First-principles data

revTPSS run on CuAlTe2 (space group I-42d) finished: formation energy = -0.24 eV atom⁻¹
HSEsol run on Na3MoO4Cl (space group P4/nmm) finished: formation energy = -2.06 eV atom⁻¹
revTPSS run on YCo3B2 (space group P6/mmm) finished: formation energy = -0.52 eV atom⁻¹
MS2 run on KSb5S8 (space group #7) finished: formation energy = -0.44 eV atom⁻¹